Simulation summary

Within r2SCAN+rVV10, the ligand transfer F* + AlCl3 → Cl* + AlFCl2, which hands Cl to a top Zr atom (originally bonded to 6 F) on β-ZrF4(100) slab (1.54 nm^2 surface supercell) is found to have a Cl-Zr distance of the newly formed bond in the product of 2.32 angstrom.